r²SCAN ΔSCF predicts that an O atom (neighbours In at 2.17 Å (which has 6 O), In at 2.18 Å (4 O), In at 2.21 Å (6 O), In at 2.25 Å (5 O); 2.41 Å from the defect) at an O vacancy (charge 0; the missing O was bonded to 4 In; nearest metals In at 1.9 Å, In at 1.9 Å, In at 2.3 Å, In at 2.4 Å and In at 3.8 Å) in amorphous In-Zn oxide (In:Zn = 5:1) (remark: not checked against measurements; a learned potential made the glass; it may ionize in a larger cell) has an O 1s BE shift vs. mean O BE of the defect-free film of 0.38 eV. LAK ΔSCF on r²SCAN geometries gives an O atom (neighbours Zn at 1.94 Å (which has 5 O), Ga at 1.96 Å (3 O), Zn at 2.02 Å (4 O), Zn at 2.13 Å (4 O); 2.02 Å from the defect) at an O vacancy holding one H (charge -1; as H on metal; the missing O was bonded to 1 Ga and 2 Zn; nearest metals Zn at 1.3 Å, Zn at 2.0 Å, Ga at 2.7 Å, Ga at 3.2 Å and Ga at 3.4 Å) in amorphous gallium zinc oxide with an atomic Ga:Zn ratio of 1:2 (remark: not checked against measurements; a learned potential made the glass; metals trap two of the electrons, and in HSE06 such forms are almost never as stable as charge +1; without the cell's charged background, about 0.2 eV higher per unit of positive charge) an O 1s BE shift vs. mean O BE of the defect-free film of -0.61 eV. HSE06 ΔSCF on r²SCAN+rVV10 geometries gives an O atom (in O3Ru; bonded to Ru, and to 2 Si of the surface) of reacted RuO4 (split into O2Ru (on Ge and Si), O (on Si) and O (on Ge and Si)) on Si0.5Ge0.5(100) surface with OH bound to the Si atom and H to the Ge atom of each dimer, on alternating sides of the row (coverage 0.82 per nm²) (remark: not checked against measurements; one random arrangement of the alloy; other products may be lower) a chemical shift ΔEb of the oxygen 1s binding energy relative to oxygen bonded to ruthenium in RuO4 vapour of -3.06 eV. HSE06 ΔSCF on r²SCAN+rVV10 geometries gives an O atom (in C6H15O6Si; bonded to 2 O) of the adsorbed product of the step O-Si(OEt)3* + O3 → O-Si(OEt)2(OCHMe-OOOH)* (earlier: Si(OEt)4 binds at O-H and loses OEt as EtOH) on (101)-oriented α-cristobalite SiO2 with a single-silanol surface concentration of 4.9 × 10¹⁴ cm⁻² (coverage 0.61 per nm²) (remark: not checked against measurements; the product may have lower forms; less sure, as electrons probably drifted into a level that the hole pulls down) an O 1s BE shift relative to gas-phase O3, O bonded to 2 O of -6.37 eV. r²SCAN ΔSCF predicts that an O atom (neighbours Ga at 1.80 Å (which has 4 O), Ga at 1.83 Å (4 O), Zn at 2.22 Å (5 O); 3.14 Å from the defect) at an O vacancy holding one H (charge +1; as H on metal; the missing O was bonded to 3 Ga; nearest metals Ga at 1.8 Å, Ga at 1.9 Å, Ga at 2.8 Å, Ga at 3.5 Å and Ga at 3.7 Å) in amorphous gallium zinc oxide with an atomic Ga:Zn ratio of 2:1 (remark: not checked against measurements; a learned potential made the glass; includes a lasting rearrangement of the glass; without the cell's charged background, about 0.2 eV higher per unit of positive charge) has an O 1s BE shift vs. mean O BE of the defect-free film of -0.23 eV. HSE06 ΔSCF on r²SCAN geometries gives an O atom (neighbours In at 2.06 Å (which has 6 O), In at 2.09 Å (5 O), In at 2.12 Å (6 O), In at 2.36 Å (6 O)) in amorphous indium gallium oxide with an atomic In:Ga ratio of 2:1 (defect-free, quenched sample 4) (remark: not checked against measurements; a learned potential made the glass) an O 1s BE shift vs. mean O BE of the defect-free film of -0.07 eV. HSE06 ΔSCF gives an O atom (bonded to 3 Hf at 2.03 to 2.28 Å; 2.4 Å from the defect's centre; 2.8 Å into the amorphous HfO2 from the interface) at an O vacancy (charge 0; 2.7 Å into the amorphous HfO2 from the interface) in a stack of HfO2-covered Si(001) (remark: atoms' shifts narrowly missed their lab check; one small model of the interface) an EB − ⟨EB⟩ for O 1s (average taken inside the amorphous HfO2 without the defect) of -0.54 eV. PBEsol ΔSCF on r²SCAN+rVV10 geometries gives an O atom (in CH4AlO; bonded to H and Al, and to La of the surface; accepting 2 H bonds from O) of the adsorbed product of the step O-AlMe2* + H2O → O-AlMe(OH)* + CH4 (earlier: AlMe3 monomer binds at O-H and loses Me as CH4) on hydroxylated h-La2O3(0001) with 10.0 OH nm⁻² (coverage 0.83 per nm²) (remark: not checked against measurements; one of several forms of this termination; the surface is metastable, as it has a lower form; the product may have lower forms; a little less sure, as it converged slowly) an O 1s chemical shift referenced to the oxygen atom bonded to 2 H in the free H2O molecule of -3.99 eV. r²SCAN ΔSCF predicts that an O atom (neighbours Ga at 1.81 Å (which has 4 O), In at 2.14 Å (5 O), In at 2.17 Å (4 O); 3.38 Å from the defect) at an O vacancy (charge 0; the missing O was bonded to 3 In; nearest metals In at 1.8 Å, In at 2.0 Å, In at 2.5 Å, Zn at 3.4 Å and Ga at 3.5 Å) in amorphous phase of In-Ga-Zn-O with 2:3:1 cation stoichiometry (remark: not checked against measurements; a learned potential made the glass) has an O 1s BE shift vs. mean O BE of the defect-free film of -0.76 eV. HSE06 ΔSCF gives an O atom (bonded to 2 Si at 1.62 to 1.65 Å with an angle of 139°; 4.0 Å from the defect's centre; at the interface) at a Si dangling bond (backed by three Si, a centre of the Pb family) (charge +1; 2.0 Å into the Si from the interface) in a stack of model structure 2 for the SiO2-on-Si(111) system (remark: atoms' shifts narrowly missed their lab check; one small model of the interface) an EB − ⟨EB⟩ for O 1s (average taken inside the amorphous SiO2 without the defect) of -0.66 eV. RPBE ΔSCF on r²SCAN+rVV10 geometries predicts that an O atom (bonded to C, and to 2 Cu of the surface; one of 2 alike) of intact adsorbed Mo(CO)6 on adsorbate-free Cu(100) (coverage 0.99 per nm²) (remark: not checked against measurements; at best metastable, as a reacted form is lower) has an O 1s XPS chemical shift (work function of the adsorbate-free surface added) from O bound to C in gas-phase molybdenum hexacarbonyl of -3.90 eV. HSE06 ΔSCF on r²SCAN geometries predicts that an O atom (neighbours Zn at 1.92 Å (which has 4 O), Zn at 2.04 Å (4 O), Ga at 2.08 Å (4 O), In at 2.12 Å (5 O); 2.49 Å from the defect) at an O vacancy (charge 0; the missing O was bonded to 2 Ga and 2 Zn; nearest metals Ga at 1.5 Å, Ga at 1.6 Å, Zn at 2.5 Å, Zn at 2.8 Å and Zn at 3.3 Å) in amorphous phase of In-Ga-Zn-O with 1:1:4 cation stoichiometry (remark: not checked against measurements; a learned potential made the glass; includes a lasting rearrangement of the glass) has an O 1s BE shift vs. mean O BE of the defect-free film of -0.04 eV. PBEsol ΔSCF on HSE06 geometries gives an O atom (bonded to 2 Al at 1.71 to 2.11 Å and 1 Ga at 1.88 Å; 1.4 Å from the defect's centre; 0.8 Å into the amorphous Al2O3 from the interface) at an O vacancy (charge 0; at the interface) in a stack of cation-terminated In0.5Ga0.5As(001)/Al2O3 heterostructure (remark: atoms' shifts narrowly missed their lab check; one small model of the interface; the alloy is an ordered stand-in; includes a wider rearrangement of the stack; its carriers may lie in a trap of the stack's own; atoms move off their sites) an EB − ⟨EB⟩ for O 1s (average taken inside the amorphous Al2O3 without the defect) of -0.94 eV, an O 1s initial-state shift with respect to the average binding energy in the interior of the amorphous Al2O3 without the defect of -0.07 eV and an O 1s CLS, screening part (ref. mean line inside defect-free a-Al2O3) of -0.87 eV. HSE06 ΔSCF on r²SCAN geometries gives an O atom (of a hydroxyl; neighbours Zn at 2.01 Å (which has 4 O), Zn at 2.10 Å (4 O), In at 2.15 Å (5 O); H at 0.997 Å; 1.0 Å from the defect) at interstitial H (charge +1; as a hydroxyl; nearest metals Zn at 2.4 Å, Zn at 2.4 Å, Zn at 2.5 Å, Zn at 2.6 Å and Zn at 2.7 Å) in amorphous indium zinc oxide with an atomic In:Zn ratio of 1:5 (remark: a learned potential made the glass; includes a lasting rearrangement of the glass; without the cell's charged background, about 0.2 eV higher per unit of positive charge) an O 1s BE shift vs. mean O BE of the defect-free film of 1.69 eV. r²SCAN ΔSCF on r²SCAN+rVV10 geometries predicts that an O atom (in CHO2; bonded to C, and to Y of the surface) of reacted HCOOH (split into CHO2 (on Y) and H (on O)) on hydroxylated (111) surface of bixbyite-type Y2O3 with a bridging OH coverage of 3.1 nm⁻² (coverage 0.52 per nm²) (remark: not checked against measurements; other products may be lower) has a chemical shift ΔEb of the oxygen 1s binding energy relative to oxygen bonded to carbon in HCOOH vapour of -2.60 eV, an initial-state contribution to the oxygen 1s chemical shift from oxygen bonded to carbon in HCOOH vapour of -0.77 eV and an O 1s core-level shift minus its initial-state part, relative to O bonded to C in gas-phase HCOOH of -1.83 eV. HSE06 ΔSCF on r²SCAN geometries predicts that an O atom (of a hydroxyl; neighbours Zn at 1.98 Å (which has 4 O), In at 2.09 Å (5 O), In at 2.52 Å (6 O); H at 0.977 Å; 0.98 Å from the defect) at interstitial H (charge -1; as a hydroxyl; nearest metals In at 2.4 Å, In at 2.5 Å, In at 2.6 Å, Zn at 2.6 Å and In at 2.9 Å) in amorphous indium zinc oxide with an atomic In:Zn ratio of 2:1 (remark: a learned potential made the glass; the structure isn't a minimum in HSE06; it may ionize in a larger cell; metals trap two of the electrons, and in HSE06 such forms are almost never as stable as charge +1; includes a lasting rearrangement of the glass; without the cell's charged background, about 0.2 eV higher per unit of positive charge) has an O 1s BE shift vs. mean O BE of the defect-free film of 1.33 eV.